Task: estimate the r²SCAN result for B1 caesium fluoride (at p = 6 GPa).
Answer: theoretical band gap 5.92 eV
Experiment gives CsF (Fm-3m) at ambient pressure a band gap of 10.0 eV.

Q: What does PET-OMat-S (machine-learned potential) give for CNZr3 in R3m?
A: The lowest optical phonon at the zone centre (negative if imaginary) is 116.7 cm⁻¹.

Task: estimate the GGA-PBEsol result for Al3InN4 in P3m1.
Answer: theoretical band gap 1.38 eV

Q: What does GFN1-xTB (tight binding) give for C4MoSi3 in P3m1?
A: The density of states within about 0.2 eV of the Fermi level is 0.330 states/eV per atom, the shear modulus (Hill average) is 99.39 GPa, the Young's modulus (Hill average) is 248.4 GPa, the elastic constant C11 is 329.8 GPa, the elastic constant C12 is 113.1 GPa and the elastic constant C13 is 71.59 GPa.